| compound | symmetry | functional | result |
|---|---|---|---|
| FeMnLaP2 | I-4m2 | r²SCAN+SOC | orbital moments (spins along [1 −1 0], Mn) 0.012 μB; orbital moments (spins along [1 −1 0], Fe) 0.063 μB; orbital moments (spins along c, Mn) 0.020 μB; orbital moments (spins along c, Fe) 0.060 μB |
| VLi5O4 | P-1 | r²SCAN+SOC | orbital moments (spins along [0 3 −4], V) -0.038 μB; orbital moments (spins along [1 −0.55 −0.38], V) -0.033 μB |
| Pt3Rh2V3 | Immm | r²SCAN+SOC | orbital moments (spins along [0.23 1 −0.28], Rh) -0.001 μB; orbital moments (spins along [1 −0.05 0.04], Rh) 0.003 μB |
| VTiNaF6 | C2/c | r²SCAN+SOC | orbital moments (spins along [−0.73 0 1], Ti) -0.011 μB; orbital moments (spins along [−0.73 0 1], V) -0.027 μB; orbital moments (spins along [1 0 0.24], Ti) -0.012 μB; orbital moments (spins along [1 0 0.24], V) -0.025 μB |
| Al2Pd8Fe | C2/m | r²SCAN+SOC | orbital moments (spins along [0.31 0 1], Fe) 0.067 μB; orbital moments (spins along b, Fe) 0.060 μB |
| Co2MnHf2 | Immm | r²SCAN+SOC | orbital moments (spins along [0 −0.40 1], Hf) -0.018 μB; orbital moments (spins along [0 −0.40 1], Mn) 0.008 μB; orbital moments (spins along [0 1 0.19], Mn) 0.006 μB |
| RhCr2Te6 | P-31m | r²SCAN+SOC | orbital moments (spins along c, Cr) 0.012 μB; orbital moments (spins along c, Rh) 0.004 μB; orbital moments (spins along c, Te) 0.004 μB; orbital moments (spins along [1 −1 0], Cr) 0.004 μB; orbital moments (spins along [1 −1 0], Rh) -0.003 μB; orbital moments (spins along [1 −1 0], Te) 0.012 μB |
| Ga3CoMg2 | P6_3/mmc | r²SCAN+SOC | orbital moments (spins along a, Co) 0.027 μB |
| Fe3VSc2 | P6_3/mmc | r²SCAN+SOC | orbital moments (spins along c, Fe) 0.048 μB; orbital moments (spins along a, Sc) -0.007 μB; orbital moments (spins along a, Fe) 0.043 μB |
| Ti2Te3 | R-3 | r²SCAN+SOC | orbital moments (spins along c, Te) 0.006 μB; orbital moments (spins along a, Te) 0.005 μB |
| MnAsO4 | Cmmm | r²SCAN+SOC | orbital moments (spins along [1 −0.01 0], Mn) -0.002 μB |
| Ir3FeY2 | R-3m | r²SCAN+SOC | orbital moments (spins along [0.50 1 −0.20], Y) 0.000 μB; orbital moments (spins along a, Y) -0.002 μB |
| MnKF3 | I4/mcm | r²SCAN+SOC | orbital moments (spins along c, Mn) 0.002 μB; orbital moments (spins along a, Mn) 0.002 μB |
| Sn2Mn2Ba | I4/mmm | r²SCAN+SOC | orbital moments (spins along c, Mn) 0.022 μB; orbital moments (spins along a, Mn) 0.010 μB |
| FeTa2 | P-3m1 | r²SCAN+SOC | orbital moments (spins along [0.50 1 −0.95], Fe) 0.080 μB; orbital moments (spins along [0.50 1 0.53], Fe) 0.073 μB |
| Cr3Li3SiO8 | R-3m | r²SCAN+SOC | orbital moments (spins along [−0.07 −0.13 1], Cr) -0.023 μB; orbital moments (spins along [0.50 1 0.02], Cr) -0.020 μB |
| Pt3Pd2Rh2 | C2/m | r²SCAN+SOC | orbital moments (spins along [3 0 −4], Rh) 0.035 μB; orbital moments (spins along [3 0 −4], Pd) 0.017 μB; orbital moments (spins along b, Rh) 0.060 μB; orbital moments (spins along b, Pd) 0.007 μB |
| Fe2Ni8Rh | C2/m | r²SCAN+SOC | orbital moments (spins along [−0.87 0 1], Fe) 0.056 μB; orbital moments (spins along [−0.87 0 1], Rh) 0.038 μB; orbital moments (spins along b, Fe) 0.055 μB |
| Mn2Cd3Te5 | I-4m2 | r²SCAN+SOC | orbital moments (spins along c, Mn) 0.026 μB; orbital moments (spins along [110], Mn) 0.025 μB |
| MnAg2GeS4 | I-42m | r²SCAN+SOC | orbital moments (spins along [012], Mn) 0.005 μB; orbital moments (spins along a, Mn) 0.003 μB |
| MnSrCsBr5 | C2/c | r²SCAN+SOC | orbital moments (spins along [1 0 0.22], Mn) 0.014 μB; orbital moments (spins along b, Mn) 0.013 μB |
| PtNi2Fe | I-4m2 | r²SCAN+SOC | orbital moments (spins along c, Fe) 0.070 μB; orbital moments (spins along c, Pt) 0.098 μB; orbital moments (spins along a, Fe) 0.076 μB; orbital moments (spins along a, Pt) 0.097 μB |
| Hf2Mn | P-3m1 | r²SCAN+SOC | orbital moments (spins along c, Hf) -0.047 μB; orbital moments (spins along c, Mn) -0.031 μB; orbital moments (spins along a, Hf) -0.035 μB |
| ZnPt2Pd9 | P4/mmm | r²SCAN+SOC | orbital moments (spins along c, Pt) 0.119 μB; orbital moments (spins along a, Pt) 0.165 μB |